DFT results

* non-crystalline In–Ga–Zn oxide with [In]:[Ga]:[Zn] = 1:1:4, O atom (bonded to 1 In and 3 Zn; 2.94 Å from the defect) at an O vacancy (charge 0; the missing O was bonded to 1 Ga and 2 Zn; nearest metals Ga at 1.5 Å, Zn at 1.7 Å, Zn at 2.2 Å, Zn at 3.1 Å and Zn at 3.2 Å): r2SCAN (remark: such values missed their lab check; a learned potential made the glass) ¹⁷O quadrupole coupling C_Q (eQV_zz/h) -1.94 MHz, ηQ 0.67
* amorphous In-Ga-Zn oxide (In:Ga:Zn = 2:1:2), O atom (bonded to 2 In and 2 Zn at 1.90 to 2.19 Å), defect-free, quenched sample 7: r2SCAN (remark: such values missed their lab check; a learned potential made the glass) ¹⁷O quadrupole coupling C_Q (eQV_zz/h) 4.26 MHz, ηQ 0.44
* amorphous indium-gallium oxide (1:5 In:Ga), O atom (bonded to 1 In and 2 Ga; to 2 In and 1 Ga without the defect; 2.70 Å from the defect) at interstitial H (charge -1; as H on metal; nearest metals In at 1.8 Å, Ga at 2.5 Å, Ga at 2.7 Å, Ga at 2.9 Å and Ga at 3.0 Å): HSE06 on r2SCAN geometries (remark: such values missed their lab check; a learned potential made the glass; usually not the lowest form at this charge) ¹⁷O quadrupole coupling C_Q (eQV_zz/h) 3.60 MHz
* amorphous indium-gallium oxide (2:1 In:Ga), O atom (bonded to 3 In and 1 Ga; 1.71 Å from the defect) at an O vacancy (charge +2; the missing O was bonded to 2 In and 1 Ga; nearest metals In at 2.0 Å, In at 2.1 Å, Ga at 2.4 Å, In at 2.9 Å and Ga at 3.4 Å): LAK on r2SCAN geometries (remark: such values missed their lab check; a learned potential made the glass; includes a lasting rearrangement of the glass; the sign means little, as η is near 1) ¹⁷O quadrupole coupling C_Q (eQV_zz/h) -1.40 MHz